When Ni$_4$BiSn$_2$Sb (#139) is calculated with r2SCAN, the N(E) within ~0.2 eV of E$_F$ is 0.632 states/eV per atom.

We ran r2SCAN on Ti4CN (I-4m2) and found that its N(E) within ~0.2 eV of E$_F$ is 0.482 states/eV per atom.

When MgCo$_2$Cd (#123) is calculated with PBEsol+SOC (remark: not the ground state), the N(E) within ~0.2 eV of E$_F$ is 1.503 states/eV per atom, the largest on-site spin moment is 1.244 μ_B and the maximum magnitude of the site-projected orbital moment is 0.117 μ_B.

When Ir2CdGa (Fm-3m) is calculated with PBEsol, the N(E) within ~0.2 eV of E$_F$ is 0.284 states/eV per atom, the Fermi-surface average of v$_F$ is 8.351 10⁵ m/s, the Voigt–Reuss–Hill shear modulus is 66.73 GPa, the E$_{Hill}$ is 182.1 GPa, the elastic stiffness coefficient c$_{11}$ is 297.5 GPa and the elastic stiffness coefficient c$_{12}$ is 187.3 GPa.

We ran vdW-DF-cx on VNb2ZrSi4 (Pmmm) (at 12 GPa) and found that its N(E) within ~0.2 eV of E$_F$ is 0.548 states/eV per atom.

When IrCu$_4$Ag$_4$ (#139) is calculated with HISS, the N(E) within ~0.2 eV of E$_F$ is 0.241 states/eV per atom.

We ran optB86b-vdW on TiCr$_2$S$_6$ (#12) and found that its N(E) within ~0.2 eV of E$_F$ is 0.478 states/eV per atom, its spin polarization near the Fermi level is 66.96 % and its largest on-site spin moment is 2.349 μ_B.

We ran r2SCAN on PdAl$_3$Bi$_3$ (#107) (keeping the PdIn$_3$Bi$_3$ lattice) (remark: doubtful: a control may not isolate what it is meant to, or may not be quite as described) and found that its N(E) within ~0.2 eV of E$_F$ is 0.530 states/eV per atom.

We ran HSE06 on Ta$_2$FeZn (#123) and found that its N(E) within ~0.2 eV of E$_F$ is 0.442 states/eV per atom and its Fermi-surface average of v$_F$ is 5.401 10⁵ m/s.

When InBi (#187) ([0001] axis strained uniaxially by -1%) is calculated with rev-vdW-DF2 (remark: doubtful: the k-mesh, or the interpolation on it, may be too coarse), the N(E) within ~0.2 eV of E$_F$ is 0.553 states/eV per atom.

We ran r2SCAN on BaAl$_2$SnO$_6$ (#123) (at p = 4 GPa) and found that its N(E) within ~0.2 eV of E$_F$ is 0.105 states/eV per atom.

We ran r2SCAN+SOC on MoPt$_2$ (#71) (ε$_{biax}$ = +2% in the (010) plane) and found that its N(E) within ~0.2 eV of E$_F$ is 0.601 states/eV per atom and its Fermi-surface average of v$_F$ is 4.965 10⁵ m/s.